Computed values

Compound & Space group & Theory & Result \\
\hline
monoclinic PuICl & C2/m & r2SCAN+rVV10 & sizes of spin moments (with spin-orbit coupling, Pu) 4.99 μB; net spin moment (with spin-orbit coupling) 5.86 μB per formula unit \\
HfCo2P2 & I4/mmm & r2SCAN meta-GGA & sizes of spin moments (with spin-orbit coupling, Co) 0.75 μB \\
Tl2Pa2Se5 & Cmce & r2SCAN+rVV10 & sizes of spin moments (with spin-orbit coupling, Pa) 0.74 μB \\
HfNbFe2 & Fm-3m & r2SCAN meta-GGA & sizes of spin moments (with spin-orbit coupling, Fe) 1.59 μB \\
tetragonal MoPd$_{12}$Sn$_3$ & P4/mmm & r2SCAN meta-GGA & sizes of spin moments (with spin-orbit coupling, Mo) 1.08 μB; net spin moment (with spin-orbit coupling) 1.34 μB per formula unit \\
NaPtI4 & C2/m & r2SCAN+rVV10 & sizes of spin moments (with spin-orbit coupling, Pt) 0.40 μB \\
trigonal AcFeTcO$_6$ & P312 & r2SCAN+U & sizes of spin moments (with spin-orbit coupling, Fe) 3.96 μB; sizes of spin moments (with spin-orbit coupling, Tc) 0.52 μB \\
orthorhombic LiNiSnO$_4$ & Imma & r2SCAN+U & sizes of spin moments (with spin-orbit coupling, Ni) 1.01 μB; net spin moment (with spin-orbit coupling) 1.00 μB per formula unit \\
tetragonal RhPt$_3$Cu$_2$ & P4/mmm & r2SCAN meta-GGA & sizes of spin moments (with spin-orbit coupling, Rh) 1.04 μB; net spin moment (with spin-orbit coupling) 1.76 μB per formula unit \\
tetragonal K$_2$ReCl$_6$ & P4/mnc & r2SCAN+rVV10 & sizes of spin moments (with spin-orbit coupling, Re) 1.78 μB \\
orthorhombic MoFe$_3$Pt$_4$ & Pmma & r2SCAN meta-GGA & sizes of spin moments (with spin-orbit coupling, Mo) 0.68 μB; sizes of spin moments (with spin-orbit coupling, Pt) 0.23 μB; net spin moment (with spin-orbit coupling) 9.48 μB per formula unit \\
tetragonal Fr$_2$CrBr$_4$ & I4/mmm & r2SCAN+U+rVV10 & sizes of spin moments (with spin-orbit coupling, Cr) 3.66 μB; net spin moment (with spin-orbit coupling) 4.00 μB per formula unit \\
triclinic Sr$_3$IrO$_6$ & P1 & r2SCAN meta-GGA & sizes of spin moments (with spin-orbit coupling, Ir) 1.09 μB \\
monoclinic LiInWF$_6$ & C2/c & r2SCAN+U & sizes of spin moments (with spin-orbit coupling, W) 0.91 μB; net spin moment (with spin-orbit coupling) 1.95 μB per formula unit \\
rhombohedral Mg$_2$FeTaO$_6$ & R3 & r2SCAN+U & sizes of spin moments (with spin-orbit coupling, Fe) 3.95 μB \\
orthorhombic MnIr$_4$Al$_3$ & Pmmm & r2SCAN meta-GGA & sizes of spin moments (with spin-orbit coupling, Mn) 3.77 μB \\
monoclinic CaMoSbO$_6$ & C2/c & r2SCAN+U & sizes of spin moments (with spin-orbit coupling, Mo) 0.53 μB \\
tetragonal Fe$_2$Pt$_3$Cu & P4/mmm & r2SCAN meta-GGA & sizes of spin moments (with spin-orbit coupling, Fe) 3.30 μB; net spin moment (with spin-orbit coupling) 7.31 μB per formula unit \\
hexagonal MnPtAl & P6$_3$/mmc & r2SCAN meta-GGA & sizes of spin moments (with spin-orbit coupling, Mn) 3.95 μB; net spin moment (with spin-orbit coupling) 3.98 μB per formula unit \\
trigonal Cm$_2$SnI$_2$ & P$\bar{3}$m1 & r2SCAN+rVV10 & sizes of spin moments (with spin-orbit coupling, Cm) 6.73 μB \\
hexagonal NpSeF & P$\bar{6}$m2 & r2SCAN meta-GGA & sizes of spin moments (with spin-orbit coupling, Np) 3.30 μB \\
cubic NiCr$_2$Te$_4$ & Fd$\bar{3}$m & r2SCAN meta-GGA & sizes of spin moments (with spin-orbit coupling, Ni) 0.77 μB; sizes of spin moments (with spin-orbit coupling, Cr) 3.11 μB; net spin moment (with spin-orbit coupling) 4.82 μB per formula unit \\
Co2Ni5Pt2 & C2/m & r2SCAN meta-GGA & sizes of spin moments (with spin-orbit coupling, Co) 2.09 μB; sizes of spin moments (with spin-orbit coupling, Ni) 0.83 μB; sizes of spin moments (with spin-orbit coupling, Pt) 0.32 μB; net spin moment (with spin-orbit coupling) 8.35 μB per formula unit \\
Pb2NiTeO6 & Fm-3m & r2SCAN+U & sizes of spin moments (with spin-orbit coupling, Ni) 1.72 μB \\
cubic UB$_{12}$ & Fm$\bar{3}$m & r2SCAN meta-GGA & sizes of spin moments (with spin-orbit coupling, U) 0.44 μB \\
monoclinic Rb$_3$PuF$_6$ & P2$_1$/c & r2SCAN meta-GGA & sizes of spin moments (with spin-orbit coupling, Pu) 4.21 μB; net spin moment (with spin-orbit coupling) 4.86 μB per formula unit \\
rhombohedral AgTi$_3$Te$_6$ & R$\bar{3}$ & r2SCAN+rVV10 & sizes of spin moments (with spin-orbit coupling, Ti) 0.39 μB \\
monoclinic FeTi$_4$Te$_8$ & C2/m & r2SCAN+rVV10 & sizes of spin moments (with spin-orbit coupling, Fe) 3.07 μB; net spin moment (with spin-orbit coupling) 0.54 μB per formula unit \\
trigonal LiGaPaCl$_6$ & P$\bar{3}$1c & r2SCAN+rVV10 & sizes of spin moments (with spin-orbit coupling, Pa) 0.86 μB; net spin moment (with spin-orbit coupling) 0.93 μB per formula unit \\
tetragonal Pd$_3$Pt$_2$Au & P4/mmm & r2SCAN meta-GGA & sizes of spin moments (with spin-orbit coupling, Pd) 0.00 μB; sizes of spin moments (with spin-orbit coupling, Pt) 0.00 μB; net spin moment (with spin-orbit coupling) 0.00 μB per formula unit \\
monoclinic TlVBr$_4$ & C2/m & r2SCAN+U+rVV10 & sizes of spin moments (with spin-orbit coupling, V) 1.88 μB; net spin moment (with spin-orbit coupling) 2.00 μB per formula unit \\
cubic Fr$_2$KAmCl$_6$ & Fm$\bar{3}$m & r2SCAN+rVV10 & sizes of spin moments (with spin-orbit coupling, Am) 5.52 μB; net spin moment (with spin-orbit coupling) 5.83 μB per formula unit \\